{"compound": "Nb4InC2Se", "space_group": "P-6m2, no. 187", "method": "r2SCAN-L", "energy of formation [eV/atom]": -0.61}
{"compound": "Ni3IrCo4", "space_group": "C222, no. 21", "method": "PET-OMat-S (machine-learned potential)", "energy of formation [eV/atom]": 0.02}